DFT results

orthorhombic Li2BaLaGe3(111) (space group Cmcm) by DFT (PBE) -> surface energy γ 0.76 J/m^2
zircon-type dysprosium vanadate by DFT (r2SCAN) -> formation energy -3.32 eV atom⁻¹
Pt on Ru(0001) at 330 °C and 10000 Pa with −2% applied strain by RPBE -> minimum site-exchange energy with the second layer 1.01 eV, barrier for the reaction of atomic oxygen with atomic hydrogen 0.70 eV, activation energy for OH + H 0.29 eV
Be2SiS4 (space group I-4) by DFT (r2SCAN) -> volume 16.9 A^3/atom
tetragonal Cs2PtI4 (space group P4/mmm) by hybrid DFT (HSE06) -> calculated smallest direct gap 2.53 eV
monoclinic K4FeCrO8 (space group P21/m) by DFT (r2SCAN) -> volume 16.4 A^3/atom
trigonal CaGaGeH (space group P3m1) by r2SCAN+rVV10 -> density 4.42 g/cm3, energy relative to the most stable decomposition products -34 meV atom⁻¹, crystal binding energy relative to isolated atoms 3.46 eV atom⁻¹
monoclinic Pt2AuCd (space group P2/m) by DFT (PBE) -> total magnetic moment per atom 0.00 μB/atom
cubic BaRh2 (space group P4332) by DFT (PBEsol) -> total magnetic moment per atom 0.00 μB/atom
Au Σ11(113) with Ca by VASP (PBEsol) -> E_GB 0.084 J/m^2, work of separation 2.08 J/m^2, segregation energy of the most weakly bound solute -0.198 eV, GB expansion 0.649 angstrom
trigonal Ni2GaSn2 (space group P-3m1) by DFT (r2SCAN) -> formation energy -0.10 eV atom⁻¹
NbIO6 (space group P21/c) by r2SCAN+D4 -> total magnetic moment per atom 0.00 μB/atom